DFT results

crystal & system & functional & remark & ⟨d⟩ of the stretching bonds [Å] & longitudinal Cartesian force constant between the bonded atoms [eV/Å²] & hydrogen-bonded H···O separation [Å] \\
\hline
hydroxylated α-cristobalite SiO$_{2}$(101) (single silanols, 4.9 OH/nm²) & band of the O-H stretch of hydrogen-bonded OH bonded to Si (the 2nd highest in wavenumber of 3 such; one mode per cell) at the reacting site after the step O-H* + Si(nPr)(OMe)3 → O-Si(OMe)3* + C3H8, 1.6 nm² cell & r²SCAN+rVV10 & the product may have lower forms & 0.972 & 44.3 & 1.86 \\